r2SCAN meta-GGA run on Mg2NiH4 (magnesium nickel hydride) (P-42_1c) finished: smallest principal value of the conduction-band effective mass tensor = 0.45 mₑ, maximum directional electron effective mass = 0.94 mₑ, electron density-of-states effective mass = 1.17 mₑ, energy separation to the next conduction band at the CBM = 0.00 eV, minimum energy separation to the next conduction band for states near the CBM = 0.00 eV, energy of the lowest opposite-spin conduction state above the conduction band minimum = 0.00 eV